{"compound": "LiY2AuO2Te2", "space_group": "P-4m2", "method": "HSE06", "theoretical smallest direct gap [eV]": 2.057}
{"compound": "LaAg2Si2", "space_group": "Fmmm", "method": "r2SCAN+SOC", "density of states within about 0.4 eV of the Fermi level [states/eV per atom]": 0.242}